| crystal | symmetry | case | functional | remark | result |
|---|---|---|---|---|---|
| orthorhombic SnGe4Si | Imm2 | - | DFT (PBEsol) | - | mean atomic volume 24.2 A^3/atom |
| trigonal WSiC2 | P3m1 | (11-20)-oriented surface, 7.7 Å slab | DFT-LDA | doubtful: it includes the strain energy of another functional's geometry | surface energy per unit area 2.48 J m⁻² |
| monoclinic FePtGeSi | P2_1 | - | DFT (PBE) | doubtful | ΔH_f -0.26 eV atom⁻¹ |
| NbMo3S8 | Pmm2 | P substituting for S (site 1 of 4), 1 in 16 | PET-OMat-S (machine-learned potential) | doubtful: it includes the strain energy of another functional's geometry | energy of substitution 1.73 eV |
| Sb2TaNbS8 | - | ultrathin sheet | DFT (PBE) | - | workfunction 5.58 eV |
| wolframite-type ScTaO4 | P2/c | (001)-oriented surface, 10.3 Å slab | DFT (PBE) | - | valence band maximum below the vacuum level 6.70 eV |
| tetragonal Mg6CdZnO8 | P4/mmm | neutral vacancy on the Mg sublattice (site 1 of 3), cell size N_atoms = 32 | DFT (PBEsol) | - | average outward relaxation of the first-neighbor shell around the defect 0.142 angstrom; largest host-atom relaxation distance 0.216 angstrom |
| orthorhombic Ta2O5 | Cmmm | neutral H interstitial, 28-atom host supercell, O-rich regime | DFT (PBEsol) | doubtful: it includes the strain energy of another functional's geometry | E_form 0.19 eV |
| 2H-MoS2 | P6_3/mmc | neutral vacancy on the S sublattice, 24-atom host supercell, S-rich regime | PET-OMat-S+D3(BJ) (machine-learned potential) | - | E_form 3.39 eV |
| LaPd5 | P6/mmm | neutral La vacancy, 36-atom cell | rev-vdW-DF2 | - | DOS within ~0.4 eV of E_F 0.805 states/eV per atom |
| cubic Li2AgSn | Fm-3m | (110)-oriented surface, 8.9 Å slab | DFT (PBE) | - | workfunction 3.54 eV |
| baddeleyite-type TiO2 | P2_1/c | (001)-oriented surface, 4.9 Å slab | DFT (PBEsol) | - | mean nearest-neighbour distance 1.815 angstrom; film thickness (nucleus to nucleus) 4.187 angstrom; minimum interatomic distance 1.789 angstrom |